francium silver gold chloride Fr2AgAuCl6 [I4/mmm, tetragonal], (100) slab, film thickness 10.9 Å by HISS -> computed energy gap 2.7 eV
Ga3NPAs [Imm2], (100) surface, 7.4 Å film by MGGAC -> computed energy gap 0.7 eV
Pb2Sn2SeTe3(010) surface [C2/m, monoclinic], film thickness 11.1 Å by r2SCAN+rVV10 -> computed energy gap 0.2 eV
SmCu2Sn2 [P4/nmm], (100) surface, 6.6 Å film by PBEsol -> computed energy gap 0.0 eV
Ta6Nb intermetallic [R-3, rhombohedral], (10-10) slab, film thickness 10.6 Å by HSE06 -> computed energy gap 0.0 eV
Cd3Hg2S4Se [I-4m2], (100) surface, 4.2 Å film by LDA -> computed energy gap 1.5 eV
gallium aluminum arsenide Ga4AlAs5 [Cm, monoclinic], (010) slab, film thickness 4.0 Å by PBEsol -> computed energy gap 1.6 eV; vs lab value: Al0.2Ga0.8As (alloy, F-43m): band gap 1.7 eV (film, host layers of quantum well solar cell)
Cs2LiAgBrCl3 [Pmm2] by M11 -> computed energy gap 8.5 eV
thallium chromium fluoride Tl2CrF6 [P-3m1, trigonal], (10-11) slab, film thickness 10.4 Å by WC -> computed energy gap 0.0 eV
FeCo2Pt3Ni2 intermetallic [P4mm, tetragonal], (110) slab, film thickness 5.7 Å by PBEsol -> computed energy gap 0.0 eV
Ba2CaCdTi2Se8 [Pm, monoclinic] by MN15 -> computed energy gap 3.6 eV
Ti2MoNi intermetallic [P4/mmm, tetragonal], (110) slab, film thickness 4.4 Å by HSE06 -> computed energy gap 0.0 eV
Ti2Nb3Ru5 intermetallic [C2/m, monoclinic], (100) slab, film thickness 12.9 Å by HSEsol -> computed energy gap 0.0 eV
BaPt2Ga2, (100) film, about 9 Å thick, with In for the outermost Ga by HSE06 -> computed energy gap 0.0 eV
MnCo2Ga8 intermetallic [Cmmm, orthorhombic] by PBEsol+DMFT -> computed energy gap 0.0 eV
Ba4SrPbCa2Se6S2 [P1, triclinic] by HSE06 -> computed energy gap 2.7 eV